crystal & symmetry & case & theory & average displacement of first-nearest-neighbor atoms away from the defect site [Å] & maximum host-atom displacement [Å] \\
\hline
Mg$_{7}$TiH$_{16}$ & Fm$\bar{3}$m & neutral missing Mg atom (site 2 of 2), 24-atom simulation cell & r²SCAN & 0.217 & 0.249 \\
MgCd$_{3}$SeTe$_{3}$ & P3m1 & neutral antisite Te on the Cd sublattice (next to 1 Se and 3 Te), 32-atom simulation cell & r²SCAN & 0.139 & 0.405 \\
HfNi$_{2}$B$_{2}$ & I4/mmm & neutral missing Ni atom, 25-atom simulation cell & r²SCAN & 0.013 & 0.060 \\
copper cadmium germanium selenide & Pc & neutral antisite Cu on the Ge sublattice, 32-atom simulation cell & r²SCAN & -0.023 & 0.149 \\
HfFe$_{6}$Ga$_{6}$ & Immm & neutral antisite Hf on the Fe sublattice (site 2 of 2), 26-atom simulation cell & r²SCAN & 0.110 & 0.183 \\
Y$_{2}$CuZnAs$_{2}$O$_{2}$ & P$\bar{4}$m2 & neutral missing As atom, 32-atom simulation cell & r²SCAN & -0.132 & 0.256 \\
CaPd$_{3}$Au & Imma & neutral missing Pd atom (next to 2 Au, 1 Ca and 6 Pd), 30-atom simulation cell & r²SCAN & -0.103 & 0.403 \\
Ba8RhPtAg2 & P2/m & neutral Ag vacancy, 24-atom cell & r²SCAN & 0.004 & 0.059 \\
TaPt & P4/nmm & neutral Ta vacancy, 32-atom cell & r²SCAN & -0.062 & 0.194 \\
Zr4Ag & I4/mmm & neutral Zr-on-Ag antisite, 25-atom cell & r²SCAN & 0.025 & 0.057 \\
Na$_{2}$CdSnO$_{4}$ & P2/m & neutral antisite Na on the Sn sublattice, 32-atom simulation cell & r²SCAN & 0.261 & 0.341 \\
In2Al5As6Sb & Cm & neutral Al vacancy (site 2 of 5), 42-atom cell & r²SCAN & -0.107 & 0.308 \\
HfMoSi4 & P4/mmm & neutral Si vacancy (14-fold site), 24-atom cell & r²SCAN & -0.017 & 0.163 \\
Ti$_{10}$VSb$_{5}$ & C2 & neutral antisite vanadium on the Sb sublattice (next to 10 Ti), 32-atom simulation cell & r²SCAN & -0.119 & 0.323 \\
Au7AgIn6Sn2 & Pmm2 & neutral Au-on-In antisite (site 4 of 4), 32-atom cell & r²SCAN & -0.019 & 0.473 \\
Cd$_{3}$ZnS$_{4}$ & Cc & neutral missing Cd atom (site 3 of 3), 32-atom simulation cell & r²SCAN & 0.038 & 0.279 \\